{"compound": "interstitial H near the Al₂O₃/Al₀.₂₅Ga₀.₇₅N(0001) interface", "system": "interface 2: amorphous Al₂O₃ on the (0001̄) N-terminated face of Al₀.₂₅Ga₀.₇₅N, site 2.1 Å into the Al₂O₃, bonded to 1 O at q = +1, to 2 Al at q = -1", "method": "DFT (r2SCAN)", "remark": "one site in one model; shallow levels aren't counted; its depth differs with its charge", "equilibrium trap charge state with the Fermi level at E_v of Al₀.₂₅Ga₀.₇₅N [e]": 1, "charge state with the lowest formation energy for E_F at the CBM of Al₀.₂₅Ga₀.₇₅N [e]": -1}